We ran RPBE//r2SCAN+rVV10 on the reaction In* + 3 F* + Zn(C2H5)2(g) → In vacancy + InF2(C2H5)(g) + ZnF(C2H5)(g) at a top In atom (originally bonded to 3 O and 3 F) on fluorinated bixbyite In2O3(111) with 3.4 F/nm² (1.78 nm² cell) (remark: r2SCAN+rVV10 missed its lab check on which materials etch) and found that its net reaction energy per atom removed is 3.04 eV. We ran ωB97X-D3(BJ) on the reactant complex (RC) of the protolysis WOF4(g) + CH3OH(g) → WO(CH3O)F3(g) + HF(g) (singlet) and found that its W–F distance (bond broken in the reaction) is 1.87 angstrom, its MBO(W–F) for the bond broken during the reaction is 0.96, its H–O distance (bond broken in the reaction) is 0.97 angstrom, its MBO(H–O) for the bond broken during the reaction is 0.94, its r_W–O (bond formed during the reaction) is 2.35 angstrom and its MBO(W–O) for the bond formed during the reaction is 0.26. We ran ωB97M-V without VV10//ωB97X-D3(BJ) on gaseous RhFCl2 (name: dichlorofluororhodium) (remark: not checked against measurements) and found that its rotationally averaged electronic polarisability in the static limit is 10.2 Å^3. We ran harmonic transition-state theory on optB88-vdW//rev-vdW-DF2 on the reaction Ti(N(CH3)2)3* → Ti(N(CH3)2)2* + N(CH3)2* on Al-terminated Al3Ti(110) (remark: the same calculation in rev-vdW-DF2 missed its lab check on barriers; the program warned about an electronic state) and found that its decadic logarithm of the forward rate coefficient in s⁻¹ at 200 °C is 1.7, its decadic logarithm of the forward rate coefficient in s⁻¹ at 300 °C is 3.5, its decadic logarithm of the forward rate coefficient in s⁻¹ at 400 °C is 4.8 and its base-10 logarithm of the per-site reverse rate constant in s⁻¹ at 300 °C and unit coverages is 1.9. We ran hybrid DFT (HSE06) on an O vacancy holding two H in amorphous In-Zn oxide (In:Zn = 1:2) (remark: a learned potential made the glass; not checked against measurements) and found that its σ(ΔE) over sites per H for vacancy filling from H2(g), q_empty = 0, q_filled = 0, EF = E_CBM is 0.06 eV and its σ(ΔE) over sites per H for vacancy filling from H2(g), q_empty = +2, q_filled = 0, EF = E_CBM is 0.60 eV. When Ti2Rh6B in Fm-3m (r2SCAN structure) is calculated with hybrid DFT (HSE06), the ρ₀ × λ, isotropic constant electron mean free path is 11.9 ×10⁻¹⁶ Ω m². When the reaction C6H13S* → C6H12 + S* + H* at a full inhibitor layer of hexanethiol (bound by HexSH + OH* → C6H13S* + H2O; 4.2 per nm²) on a-HfO2 slab with 6.7 surface OH per nm² (1.19 nm² cell) is calculated with r2SCAN+rVV10 (remark: this method missed its lab check on layers' densities and losses; one patch of a glass that a learned potential made), the activation energy is 2.19 eV, the reaction energy excluding product desorption is 1.02 eV, the ΔE_rxn (separated products) is 1.92 eV and the product desorption energy is 0.90 eV. We ran optB88-vdW//rev-vdW-DF2 on bond scission in Mo(OH)* yielding MoO* + H* on hexagonal MoSi2(10-11) terminated by Si atoms (remark: this method puts whole depositions too far uphill) and found that its reaction energy for separately adsorbed reactants and products is -0.52 eV. We ran r2SCAN on r2SCAN+rVV10 geometries on an unsupported (001) nanosheet comprising 6 cationic layers of orthorhombic Pca21-HfO2 (polar axis c, 1×2 cell, with 2 × (OH⁻ added on the positive face and H⁺ added on the negative face), doped with 1 Nb for Hf and 1 N for O per 52 Å² cell, dopants in the outermost cation layer at the polarization's positive face) (remark: the same calculation in r2SCAN+rVV10 missed its lab check; includes a lasting rearrangement of the host) and found that its segregation energy from the film's middle (negative if favorable) is -1.262 eV per Nb. We ran r2SCAN+rVV10 on AlMe3 adsorbed on W(110), with half a layer of O in threefold hollows (2×1) (coverage 0.88 per nm², intact) (remark: not checked against measurements; counts from the monomer, though the vapour can be largely dimers; at best metastable, as a reacted form is lower in r2SCAN+rVV10) and found that its ΔE_ads (negative means binding) is -1.35 eV. We ran HSE06 on r2SCAN geometries on an O atom (neighbours Ga at 1.90 Å (which has 3 O), Ga at 1.93 Å (5 O), In at 2.32 Å (3 O), In at 2.33 Å (5 O); 2.24 Å from the defect) at an O vacancy holding one H (charge -1; as H on metal; the missing O was bonded to 2 In and 1 Ga; nearest metals Ga at 1.8 Å, In at 2.2 Å, In at 2.2 Å, Ga at 3.4 Å and In at 3.5 Å) in amorphous In-Ga-Zn oxide (In:Ga:Zn = 2:3:1) (remark: such values missed their lab check; a learned potential made the glass; it may ionize in a larger cell; metals trap two of the electrons, and in HSE06 such forms are almost never as stable as charge +1; includes a lasting rearrangement of the glass) and found that its NQCC C_Q for ¹⁷O is 3.04 MHz and its quadrupolar asymmetry parameter ηQ is 0.11. We ran transition-state theory on PBEsol on a single adatom of Ru at a step of type A (square microfacet) on Ru(0001), its edge row having Al in every third site (remark: the same calculation in r2SCAN+rVV10 missed its lab check on barriers; the added element's arrangement is assumed) and found that its jump rate per path parallel to the step at its foot, 25 °C is 2.1e-14 s⁻¹, its jump rate per path parallel to the step at its foot, 100 °C is 4.3e-09 s⁻¹, its jump rate per path parallel to the step at its foot, 250 °C is 0.0048 s⁻¹ and its jump rate per path parallel to the step at its foot, 400 °C is 11 s⁻¹. We ran B2GP-PLYP-D3(BJ)//ωB97X-D3(BJ) on gas-phase dissociative attachment (e + Mo(PH3) → PH3 + Mo⁻) (remark: not checked against measurements; a species has a lower, rearranged form) and found that its thermochemical threshold at 0 K is -0.32 eV. When an O atom (neighbours In at 2.10 Å (which has 5 O), In at 2.13 Å (5 O), In at 2.18 Å (6 O); 2.51 Å from the defect) at interstitial H (charge -1; as H on metal; nearest metals Zn at 1.7 Å, Zn at 1.7 Å, Ga at 2.2 Å, In at 2.8 Å and In at 3.0 Å) in am-InGaZnO4 is calculated with HSE06 ΔSCF on r2SCAN geometries (remark: not checked against measurements; a learned potential made the glass; usually not the lowest form at this charge; without the cell's charged background, about 0.2 eV higher per unit of positive charge), the core-electron binding energy shift ΔCEBE of O 1s from the O mean in the defect-free film is -1.24 eV. We ran RPBE + transition-state theory with r2SCAN vibrations on Al4Ca in I4/mmm (0.2 at.% excess Ca) (remark: the same calculation in r2SCAN missed its lab check on diffusion in compounds; a lower path may exist) and found that its Ea(Ca, ∥ c, 300 °C) for net transport, non-tracer is 2.08 eV, its log₁₀(Dc / cm² s⁻¹) for net Ca transport at 100 °C (non-tracer) is -29.6, its log₁₀(Dc / cm² s⁻¹) for net Ca transport at 300 °C (non-tracer) is -19.8 and its log₁₀(Dc / cm² s⁻¹) for net Ca transport at 400 °C (non-tracer) is -17.0. We ran B3LYP-D4/C-PCM with no outer waters on [WCl6]⁻ in aqueous solution (octahedral, doublet) (remark: a structure keeps a stray imaginary mode) and found that its minimum W–Cl bond length is 2.358 angstrom and its longest W–Cl bond distance is 2.363 angstrom.